{"formula": "Cs2RbI3", "sg": "P-3m1", "case": "on the lattice of Cs2RbBr3", "xc": "sX-LDA", "calculated band gap [eV]": 4.63}